Calculated properties

At the PBEsol level, an ordered alloy formed by replacing 1 out of every 16 W atoms with Au in W (wolfram) (Im-3m, #229) (neutral W15Au supercell, space group Pm-3m, uniaxial tension along [100], transverse stresses relaxed) shows a Cauchy stress at 11.2% tensile strain of 19.9 GPa, a Cauchy stress at 12.5% tensile strain of 19.8 GPa, a Cauchy stress at 15% tensile strain of 19.8 GPa and a Cauchy stress at 17.5% tensile strain of 18.2 GPa.